Simulation summary

## W(CO)5···CH3CH2I precursor complex on the gas-phase oxidative-addition pathway to W(C2H5)I(CO)5, spin singlet
r²SCAN-D4//ωB97X-D3(BJ) results
remark: not checked against measurements
298 K enthalpy referenced to the isolated reactants: -101.9 kJ mol⁻¹

## amorphous In-Ga-Zn oxide (In:Ga:Zn = 4:2:3), Ga atom (bonded to 4 O; 3.92 Å from the defect) at an O vacancy (charge 0; the missing O was bonded to 3 In; nearest metals In at 1.6 Å, In at 2.0 Å, In at 2.2 Å, Ga at 3.0 Å and Zn at 3.2 Å)
LAK on r²SCAN geometries results
remark: such values missed their lab check; a learned potential made the glass
⁷¹Ga quadrupole coupling constant (C_Q): 22.7 MHz

## cubic AlOs in Pm-3m, Cl_i, Cl2 partial pressure of 1 bar, provided no compound precipitates
DFT-r2SCAN results
remark: not checked against measurements
log₁₀ solubility of Cl (Cl/host atomic ratio) at 100 °C: -86.1
log₁₀ solubility of Cl (Cl/host atomic ratio) at 400 °C: -49.9
log₁₀ solubility of Cl (Cl/host atomic ratio) at 800 °C: -33.0

## reaction SeO2F(g) + e⁻ → SeOF⁺(g) + O(g) + 2e⁻
B2GP-PLYP-D3(BJ)//ωB97X-D3(BJ) results
remark: not checked against measurements
thermochemical threshold at 0 K: 12.17 eV

## one Pd atom on a perfect, vacancy-free 1T-HfS2 ML sheet (freestanding)
rev-vdW-DF2 on r²SCAN+rVV10 geometries results
remark: the same calculation in r2SCAN+rVV10 missed its lab check
adsorption energy at the most stable site, relative to the isolated atom (positive = bound): 3.41 eV

## reaction cyclo[CH2CH2CHCHCH]* → CpH* + H* on N-terminated ε-TaN(10-11)
rev-vdW-DF2 results
remark: this method missed its lab check; the barrier may be too low, as DFT didn't follow the whole path
activation energy from the adsorbed reactant: 0.81 eV

## amorphous Ta2O5 with 4.7 OH per nm², tricarbonyl(trimethylenemethane)ruthenium adsorbed on a full inhibitor layer of acetic acid (bound by AcOH + OH* → C2H3O2* + H2O; 3.9 per nm²), 1.27 nm² cell
transition-state theory on HSE06-D3(BJ)//r²SCAN+rVV10 results
remark: not checked against measurements; one patch of a glass that a learned potential made; the slab has a lower form; with estimated vibrations
Arrhenius activation energy of molecular desorption at 250 °C: 0.78 eV
log10 k_des (k_des in s⁻¹) for desorption of the intact molecule at 150 °C: 8.3
log10 k_des (k_des in s⁻¹) for desorption of the intact molecule at 250 °C: 10.1
log10 k_des (k_des in s⁻¹) for desorption of the intact molecule at 350 °C: 11.3

## bare Ru(0001) surface, HfCl4 adsorbed on a full inhibitor layer of 3-hexyne (bound by hexyne → C6H9* + ½ H2; 3.2 per nm²), A = 1.57 nm² per cell
transition-state theory on optB88-vdW//r²SCAN+rVV10 results
remark: not checked against measurements; with estimated vibrations
Arrhenius activation energy of molecular desorption at 250 °C: 0.46 eV
log10 k_des (k_des in s⁻¹) for desorption of the intact molecule at 150 °C: 11.0
log10 k_des (k_des in s⁻¹) for desorption of the intact molecule at 250 °C: 12.0
log10 k_des (k_des in s⁻¹) for desorption of the intact molecule at 350 °C: 12.7

## a-Si3N4 slab terminated by NH2 (4.3 nm⁻²) and NH (4.3 nm⁻²), reaction [C2H4S2]H* + MoO2Cl2 → [C2H4S2]MoO2Cl* + HCl at a full inhibitor layer of 1,2-ethanedithiol (bound by ethanedithiol + NH2* → C2H5S2* + NH3; 3.4 per nm²), less one molecule per cell,, A = 1.16 nm² per cell
HSE06-D3(BJ)//r²SCAN+rVV10 results
remark: not checked against measurements; its edge-sharing tetrahedra may be unusually reactive; one patch of a glass that a learned potential made; the reference layer relaxed to a lower form; the slab has a lower form
TS energy relative to separated reactants: 0.02 eV
activation barrier from the adsorbed state: 1.11 eV
reaction energy from the separated reactants to the adsorbed products: -0.30 eV
reaction energy from the separated reactants to the separated products: -0.12 eV

## RuAl (CsCl prototype) with Ru replaced by P at the Σ5 [001](310) STGB, areal solute density 1.18 atoms/nm²
DFT-PBEsol results
remark: not checked against measurements
E_seg at the most stable site vs. the same site type in bulk RuAl (negative if bound): -2.33 eV

## reaction Pt(MeCp)(CH3)2* → Pt(MeCp)(CH3)* + CH3* on Si-terminated PtSi(011) (axes b < a < c)
harmonic transition-state theory on r²SCAN+rVV10//rev-vdW-DF2 results
remark: the same calculation in rev-vdW-DF2 missed its lab check on barriers; the barrier may be far too high, as the path may not begin at the reactant's lowest pose
lg(k_fwd/s⁻¹) at 200 °C: 5.1
lg(k_fwd/s⁻¹) at 300 °C: 6.6
lg(k_fwd/s⁻¹) at 400 °C: 7.6
log10 of the site-normalized backward rate constant in s⁻¹ at unit coverages, 300 °C: -5.3

## adsorbed CCCCC on Si-terminated TaSi2(10-12)
rev-vdW-DF2 results
remark: this method missed its lab check
ΔEf [CH4(g)/H2(g) reference]: 7.83 eV

## SiOCH model surface of methylated a-SiO2 (2.8 Si-CH3/nm², 1.4 OH/nm²), reaction O-H* + TiCl4 → O-TiCl3* + HCl, in-plane cell area 1.45 nm², pressure of the gas 10 Pa
transition-state theory on HSE06-D3(BJ)//r²SCAN+rVV10 results
remark: r2SCAN+rVV10 missed its lab check on sticking probabilities; one patch of a glass that a learned potential made; the slab may have a lower form
activation energy of the reaction from the adsorbed state, from the local Arrhenius slope at 250 °C: 0.46 eV
log10 of the forward rate constant from the adsorbed state (s⁻¹) at 250 °C: 8.2
log10(k_rev/s⁻¹) at 250 °C: 5.9
base-10 logarithm of the reactive sticking coefficient, 250 °C: -2.9

## a-InGaZnO4 cooled at a rate of 270 × 10¹² K/s, Zn atom (neighbours O at 1.90, 1.91, 1.99 and 2.22 Å; nearest metal Zn at 2.68 Å; 2.7 Å from the defect) at an O vacancy (charge +2; the missing O was bonded to 2 Ga and 1 Zn; nearest metals Ga at 2.1 Å, Ga at 2.7 Å, Zn at 2.7 Å, Ga at 3.4 Å and Zn at 3.9 Å)
LAK on r²SCAN geometries results
remark: such values missed their lab check; a learned potential made the glass
zinc-67 quadrupolar coupling C_Q: 38.5 MHz
EFG asymmetry parameter η: 0.81

## hydroxylated m-ZrO2(-111) slab with 4.5 bridge-bonded OH per nm² of surface, B atom (in B2H6; bonded to 4 H, and to Zr of the surface) of reacted B2H6 (rearranged), adsorbate coverage of 0.75 per nm²
r²SCAN ΔSCF on r²SCAN+rVV10 geometries results
remark: not checked against measurements; other products may be lower
B 1s binding energy shift relative to B bonded to 4 H and B in gas-phase B2H6: -3.43 eV
initial-state B 1s CLS vs. B with 4 H and one B as nearest neighbors in B2H6 vapor: -1.45 eV
B 1s BE shift due to final-state effects (ref. B bound to 4 H and B in B2H6 vapour): -1.98 eV

## Co adatom on Mo(110)
transition-state theory on r²SCAN+rVV10 results
remark: this method missed its lab check on barriers; functionals disagree on its spin
hop frequency per pathway in the easiest direction at 25 °C: 750000 s⁻¹
hop frequency per pathway in the easiest direction at 100 °C: 1.5e+07 s⁻¹
hop frequency per pathway in the easiest direction at 250 °C: 4.8e+08 s⁻¹
hop frequency per pathway in the easiest direction at 400 °C: 3.2e+09 s⁻¹

## sapphire (Al2O3), Ti_Al
DD-RSH-CAM results
remark: this charge state isn't settled
distance between Ti and its nearest neighbor O in the -3 charge state: 2.07 angstrom
off-centre displacement of the Ti atom at charge -3: 0.22 angstrom

## cubic ZrN in Fm-3m, Ti_i diffusion
PBEsol on r²SCAN geometries results
remark: not checked against measurements
migration barrier in all three dimensions: 0.67 eV
formation energy of the highest transition state for Ti migration, referenced to bulk Ti: 8.77 eV

## oxidation of the Si–Ge bond in the SiGe cluster model Si(GeH3)(OH)2-GeH3 by H2O2 in aqueous solution, 1 M etchant, +3 explicit H2O, multi-step oxidation
LC-ωPBE-D3(BJ)/SMD//B3LYP-D4 results
remark: this method missed its lab check; the change with temperature is unreliable; ωB97M-V's barriers for Ge and SiGe are far above those from measured etch rates
log10(k_Eyring/s⁻¹) per bond at 80 °C with 1 mol/L etchant: -6.9

## Zr-alloyed BaTiO3 perovskite with 4 Zr on the Ti sublattice per 8 formula units, one quasi-random cell, stress-free, space group Cc, pseudocubic axes a ≤ b ≤ c, single domain at 0 K and fixed strain
DFT (LDA) results
remark: the same calculation in r2SCAN+rVV10 missed its lab check; the cell is polar, so this may be a frozen ferroelectric's response
relative permittivity εr in the c direction from the D–E chord between ±1 MV/cm: 76.9
electric polarisation induced by a 1 MV/cm field in the less polarisable sense of the c axis: 5.75 μC/cm2
energy-storage density W at E = 1 MV/cm (E ∥ c, stiffer polarity): 2.62 J/cm³
ΔPc at 1 MV/cm (E ∥ c, softer sense): 7.69 μC/cm2
stored energy density at 1 MV/cm along c (softer field polarity): 3.74 J/cm³

## an isolated pair of neutral F and In atoms, lowest electronic state found, positive if the In end is positive
scalar-relativistic r²SCAN results
dipole moment function μ(R) at R = 1.1 Å: -4.23 D
dipole moment function μ(R) at R = 1.2 Å: -2.94 D
dipole moment function μ(R) at R = 1.3 Å: -1.94 D
dipole moment function μ(R) at R = 1.4 Å: -1.11 D
dipole moment function μ(R) at R = 1.5 Å: -0.35 D
dipole moment function μ(R) at R = 1.6 Å: 0.37 D

## unsupported (011) nanosheet comprising 12 cationic layers of orthorhombic Pca21-HfO2, P ∥ c, 1×2 cell, 1 O²⁻ moved (P− face → P+ face) per 74 Å²
r²SCAN+rVV10 results
remark: not checked against measurements
surface energy per unit area (mean of both faces): 1.99 J m-2
energy with respect to the bulk monoclinic (P21/c) phase: 429.7 meV per cation
bulk energy of the parent phase with respect to monoclinic P21/c bulk: 44.8 meV per cation
(E − E_bare)/N for N charge pairs placed on the film's surfaces: -3.794 eV
vacuum level step across the film (positive-polarization side minus negative-polarization side): -0.02 eV
ionization potential change ΔI compared with the bare slab (bulk valence band top to vacuum level, both faces averaged): -0.25 eV

## MoCl5 on the bare NiAl(110) surface, coverage 1.08 × 10¹⁴ cm⁻², molecular state
rev-vdW-DF2 results
length of the shortest adsorbate-to-surface Mo-Ni bond: 2.53 angstrom

## the reaction Mo(CH3NCH2)(N(CH3)2)* → Mo(N(CH3)2)* + CH3NCH2* on Si-terminated Mo3Si(110)
r²SCAN+rVV10//rev-vdW-DF2 results
remark: the same calculation in rev-vdW-DF2 missed its lab check
activation energy from the adsorbed reactant: 1.23 eV